Simulation summary

RPBE run on solute hydrogen at the asymmetric (10 -6 -4 1)/(8 -6 -2 -9) interface between two hcp ruthenium grains misoriented by 70°, lowest arrangement found, 1.99 solute atoms per nm² (remark: not checked against measurements) finished: per-solute average segregation energy vs. the ground-state site in bulk Ru, negative if bound = -0.36 eV